crystal  system  method  remark  Ea from an intermediate [eV]  transition-state energy vs. reactants at infinite separation [eV]  backward barrier from an intermediate [eV]  largest cumulative energy rise from any state to a later one on the reaction and desorption pathway [eV]
OH-terminated α-quartz SiO₂(0001) (9.7 geminal silanols/nm²)  etch step (*O)SiF3 + HF(g) + NH3(g) → *OH + NH3(g) + SiF4(g) (HF breaking the last Si-O back bond, with NH3 as the proton's relay; once the site has reacted with 1 HF), lateral cell area of 1.44 nm²  ωB97M-V//r²SCAN+rVV10  r2SCAN+rVV10 missed its lab check on barriers; a barrierless path may exist; a lower path may exist  1.25  -0.44  0.91  1.52